Computed values

DFT-HSE06 run on AgBa₂F₈ (space group #71) finished: electronic permittivity = 2.87, refractive index = 1.69, birefringence = 0.318, reflectance below the gap = 0.066, electronic polarisability = 15.5 Å³ per formula unit
DFT-HSE06 run on Bi4MgO8 (space group P1) finished: electronic permittivity = 5.42, refractive index = 2.33, birefringence = 0.210, reflectance below the gap = 0.159, electronic polarisability = 28.8 Å³ per formula unit
DFT-HSE06 run on CaMgSi (space group #62) finished: electronic permittivity = 15.1, refractive index = 3.88, birefringence = 0.214, reflectance below the gap = 0.349, electronic polarisability = 13.5 Å³ per formula unit
DFT-HSE06 run on BiCu₂O₄ (space group #88) finished: electronic permittivity = 7.69, refractive index = 2.77, birefringence = 0.409, reflectance below the gap = 0.221, electronic polarisability = 13.4 Å³ per formula unit
DFT-r2SCAN run on half-Heusler PtSnZr finished: electronic permittivity = 15.6, ionic permittivity = 4.11, refractive index = 3.95, birefringence = 0.000, reflectance below the gap = 0.355, electronic polarisability = 12.8 Å³ per formula unit
r2SCAN and HSE06 run on Ca2RhF8 (space group C2/m) finished: electronic permittivity = 2.45, ionic permittivity = 3.96, refractive index = 1.56, birefringence = 0.074, reflectance below the gap = 0.048, electronic polarisability = 11.5 Å³ per formula unit
DFT-HSE06 run on Gd₂S₅Sn (space group #55) finished: electronic permittivity = 8.21, refractive index = 2.87, birefringence = 0.127, reflectance below the gap = 0.233, electronic polarisability = 28.6 Å³ per formula unit
DFT-r2SCAN run on Bi₂O₆W (space group #41) (remark: has imaginary modes) finished: electronic permittivity = 5.66, refractive index = 2.38, birefringence = 0.047, reflectance below the gap = 0.167, electronic polarisability = 18.2 Å³ per formula unit, highest polar longitudinal frequency = 834 cm-1
DFT-HSE06 run on Nd₂O₇Si₂ (space group #14) finished: electronic permittivity = 3.33, refractive index = 1.82, birefringence = 0.033, reflectance below the gap = 0.085, electronic polarisability = 14.3 Å³ per formula unit
DFT-HSE06 run on MgMnO₅Si (space group #2) finished: electronic permittivity = 4.48, refractive index = 2.12, birefringence = 0.246, reflectance below the gap = 0.128, electronic polarisability = 10.1 Å³ per formula unit
r2SCAN and r2SCAN+rVV10 run on BeSb₂Si (space group #122) finished: electronic permittivity = 12.1, ionic permittivity = 0.31, refractive index = 3.48, birefringence = 0.015, reflectance below the gap = 0.307, electronic polarisability = 18.3 Å³ per formula unit
DFT-HSE06 run on CaO₆Sr₅ (space group #12) finished: electronic permittivity = 3.37, refractive index = 1.83, birefringence = 0.001, reflectance below the gap = 0.087, electronic polarisability = 21.0 Å³ per formula unit